Calculated properties

a mean-field microkinetic model on RPBE//rev-vdW-DF2 (worse than guessing on published processes) gives thermal ALD of HfSi on Si-terminated HfSi(210) (axes b < c < a) from HfCp2Cl2, then SiH2Cl2 (doses: 10 Pa for 2 s then 100 Pa for 10 s, with 5 s purges) (remark: this model missed its lab check; the model has no sink for the precursor's carbon, so any that stays limits growth; no growth of HfSi; that may be false, as this functional puts deposition too far uphill) a net Hf growth per cycle (100 °C) of 0.00 atoms/nm², a net Si growth per cycle (100 °C) of 0.00 atoms/nm², a net Hf growth per cycle (200 °C) of 0.00 atoms/nm², a net Si growth per cycle (200 °C) of 0.00 atoms/nm², a net Hf growth per cycle (300 °C) of 0.00 atoms/nm² and a net Si growth per cycle (300 °C) of 0.00 atoms/nm².